First-principles data

Sr2HFBr2 (space group P-4m2) / PBEsol / Hill shear modulus: 23.11 GPa / polycrystalline Young's modulus (Hill): 58.57 GPa / elastic modulus C11: 78.87 GPa / elastic modulus C12: 25.44 GPa / elastic modulus C13: 32.43 GPa
InGa6P3As4 (space group R3m) / SevenNet-l3i5 (machine-learned potential) / V/N: 23.3 A^3/atom
Ba2Bi2O7 (space group C2/m) / PBEsol / calculated energy band gap: 0.98 eV
Zr2WRu3Si3 (space group Amm2) / TPSS (remark: doubtful: it includes the strain energy of another functional's geometry) / ΔEf: -0.73 eV/atom
Co2PtPd (space group Pmmm) / LDA (remark: without LO-TO splitting) / highest Γ-point phonon frequency: 242 1/cm
Ni6Al5Ga (space group Cmmm) / MACE-MPA-0 (machine-learned potential) / Hill shear modulus: 63.37 GPa / polycrystalline Young's modulus (Hill): 169.0 GPa / VRH Poisson's ratio: 0.333 / longitudinal acoustic velocity (polycrystalline average): 6.300 km s⁻¹ / transverse wave speed cT in a polycrystalline solid: 3.150 km s⁻¹ / Debye temperature ΘD from the average sound velocity: 458.7 K
HfZr4In (space group Cmmm) / HSE06 / D(E) averaged from about 0.2 eV below to about 0.2 eV above EF: 0.915 states/eV per atom
Ti4NiAg (space group P4/mmm), +2% biaxial strain in the (110) plane / HSE06 / D(E) averaged from about 0.2 eV below to about 0.2 eV above EF: 0.540 states/eV per atom / energy difference ΔE with respect to the unstrained lattice: 6.555 meV atom⁻¹ / half-trace of the in-plane stress tensor (compression negative): 3.252 GPa
Rb2BaCd2Se4 (space group C2/m) / PBEsol / ρ: 4.789 g/cc / mean nearest-neighbour distance: 2.889 Å / unit-cell parameter a: 17.02 Å / unit cell dimension b: 4.427 Å / unit-cell edge length c: 8.377 Å / β (conventional cell): 111.2 degrees
Hg5ZnS3Se3 (space group P3m1) / PBEsol / V/N: 26.1 A^3/atom
Ta8Ru3Zn (space group P4/mmm), on the lattice of Zr8Ru3Zn / r²SCAN / D(E) averaged from about 0.4 eV below to about 0.4 eV above EF: 0.930 states/eV per atom / elastic modulus C11: 118.5 GPa / elastic modulus C12: 103.1 GPa / elastic modulus C13: 40.16 GPa / elastic modulus C33: -4.73 GPa / elastic modulus C44: 41.14 GPa
ZrW2Se4Te2 (space group P3m1) / PET-OMat-S (machine-learned potential) (remark: doubtful: it includes the strain energy of another functional's geometry) / ΔEf: -0.53 eV/atom
CsRbLi2Te2 (space group P4mm) / LDA (remark: without LO-TO splitting) / highest Γ-point phonon frequency: 325 1/cm
NdCo2Cd (space group Pmma) / PBEsol / V/N: 17.9 A^3/atom
Sc2VPO8 (space group I-4m2), at 6 GPa / AM05 / electron effective mass: 1.42 m_0
Mg4Sn3 (space group Immm), at 0.5 GPa / LDA / calculated energy band gap: 0.00 eV